DFT results

compound	system	method	remark	¹⁷O C_Q [MHz]
amorphous InGaZnO4 quenched at 270 K/ps	O atom (bonded to 1 In, 1 Ga and 1 Zn at 1.82 to 2.10 Å), defect-free, quenched sample 5	LAK on r2SCAN geometries	such values missed their lab check; a learned potential made the glass	4.97